Computed values

With PET-OMat-S (machine-learned potential), we obtain for Hf substituting for Ti (next to 8 Ir and 4 Ti) in Ti5MnIr6 (space group P2/m) (1 in 10) (remark: not the ground state) a substitution energy E_sub of 0.05 eV.